Simulation summary

adsorbed SF6 on a bare monoclinic HfO2 (001) surface, not dissociated, surface concentration 0.95E14 cm-2 by r2SCAN+rVV10 (remark: the surface is metastable, as it has a lower form) -> length of the shortest adsorbate-to-surface F-Hf bond 2.46 Å, maximum adsorption-induced S–F bond length change 0.070 Å